Crystal & Functional & Remark & Valence offset (film less substrate) [eV] & Conduction offset (film less substrate) [eV] \\
\hline
Lu$_{2}$Sn$_{2}$O$_{7}$(110) on a Xe(110) substrate & r2SCAN+rVV10 with HSE06 band edges & - & 0.903 & -1.61 \\
SrAs(10$\bar{1}$0) on a Mg$_{3}$P$_{2}$(110) substrate & r2SCAN+rVV10 with HSE06 band edges & - & 1.04 & -0.621 \\
AlGaAs$_{2}$(112) [zincblende (110)] on a NiFe$_{2}$O$_{4}$(100) [spinel (110)] substrate & r2SCAN+rVV10 with HSE06 band edges & - & 1.23 & 0.468 \\
MgGeN$_{2}$(010) on a hexagonal GaN(11$\bar{2}$0) substrate & r2SCAN+rVV10 with HSE06 band edges & - & -0.644 & 0.322 \\
P-3m1 CaMg2Sb2(0001) on I4/mmm Ba4As2O(101) & r2SCAN+rVV10 with HSE06 band edges & - & 0.741 & 0.783 \\
P-3m1 SrZn2P2(0001) on P6322 BaAl2O4(10-10), fit 2 & r2SCAN+rVV10 with HSE06 band edges & - & 2.68 & -1.51 \\
LaCrO3(110)/WSe2(0001) & r2SCAN+rVV10 with HSE06 band edges & - & -0.865 & 2.13 \\
SrN$_{2}$O$_{6}$(111) on an InSe(0001) [P$\bar{6}$m2] substrate & r2SCAN+rVV10 with HSE06 band edges & - & -4.22 & 0.456 \\
KHoS$_{2}$(0001) on an AgCuS(100) substrate & r2SCAN+rVV10 with HSE06 band edges & 4f levels left out & -0.129 & 1.92 \\
Ag$_{2}$O(110) on a cubic LaAlO$_{3}$(110) substrate & r2SCAN+rVV10 with HSE06 band edges & - & 1.44 & -2.39 \\
Pm-3m RbAu(110) on P42/mnm GeO2(110) & r2SCAN+rVV10 with HSE06 band edges & - & 3.84 & 0.269 \\
CdO(100) on a SiO$_{2}$(001) [P4$_{3}$2$_{1}$2] substrate & r2SCAN+rVV10 with HSE06 band edges & - & 2.64 & -4.07 \\
BaSnO$_{3}$(100) on an InP(100) substrate, coincidence cell 2 & r2SCAN+rVV10 with HSE06 band edges & - & -2.05 & -0.849 \\
ScPdSb(100) on a LaOCl(001) substrate & r2SCAN+rVV10 with HSE06 band edges & - & 4.70 & -0.501 \\
P31c Si3N4(10-10) on P63/mmc MoS2(0001) & r2SCAN+rVV10 with HSE06 band edges & - & 0.0710 & 4.77 \\
C2/m Al2O3(100) on I-42d MgGeAs2(100) & r2SCAN+rVV10 with HSE06 band edges & - & -3.86 & 1.26 \\
Sr$_{2}$Ta$_{2}$O$_{7}$(010) on an AlAs(110) substrate & r2SCAN+rVV10 with HSE06 band edges & - & -3.86 & -1.48 \\
cubic ZrO$_{2}$(111) on a Sb$_{2}$Te$_{3}$(0001) substrate & r2SCAN+rVV10 with HSE06 band edges & - & -2.70 & 2.09 \\
F-43m ZnTe(100) on P3121 BaZnO2(01-12) & r2SCAN+rVV10 with HSE06 band edges & - & 2.20 & 0.258 \\
P63/m Ca5P3O12F(11-20) on Pmc21 InGaN2(110) [wurtzite (10-10)] & r2SCAN+rVV10 with HSE06 band edges & - & -1.84 & 4.11 \\
RuAl$_{2}$(111) on a trigonal Si$_{3}$N$_{4}$(10$\bar{1}$0) substrate & r2SCAN+rVV10 with HSE06 band edges & - & 2.40 & -3.15 \\
AgScO$_{2}$(01$\bar{1}$2) on a KCl(100) substrate & r2SCAN+rVV10 with HSE06 band edges & - & 1.71 & -1.36 \\
P63/mmc AgCoO2(0001) on Cmcm Ta3N5(110) & r2SCAN+rVV10 with HSE06 band edges & - & 0.757 & 1.32 \\
LiF(100) on a LiH(100) substrate & r2SCAN+rVV10 with HSE06 band edges & - & -4.89 & 3.00 \\
Pnma Na2S5(011) on Fd-3m Si(100) & r2SCAN+rVV10 with HSE06 band edges & - & -0.237 & 1.43 \\
RbHoO$_{2}$(0001) on an InGaO$_{3}$(0001) substrate, coincidence cell 2 & r2SCAN+rVV10 with HSE06 band edges & 4f levels left out & 3.04 & 4.81 \\
HgCdO$_{2}$(11$\bar{1}$) on a TiO$_{2}$(100) [P4$_{2}$/mnm] substrate & r2SCAN+rVV10 with HSE06 band edges & - & 0.565 & -0.959 \\
P4mm PbTiO3(100) on F-43m ZnS(110) & r2SCAN+rVV10 with HSE06 band edges & - & -0.213 & -0.759 \\
GeF$_{2}$(100) on a Cu$_{2}$HgGeS$_{4}$(110) substrate & r2SCAN+rVV10 with HSE06 band edges & - & -1.31 & 2.75 \\
trigonal Si$_{3}$N$_{4}$(10$\bar{1}$0) on a ZnSnO$_{3}$(11$\bar{2}$0) substrate & r2SCAN+rVV10 with HSE06 band edges & - & 1.67 & 4.66 \\
InGaO$_{3}$(11$\bar{2}$0) on an AgGaS$_{2}$(101) substrate & r2SCAN+rVV10 with HSE06 band edges & - & -1.99 & -0.962 \\
Cmcm Sr3Sn2O7(100) on I-4 ZnIn2Se4(100) & r2SCAN+rVV10 with HSE06 band edges & - & 0.456 & 2.77 \\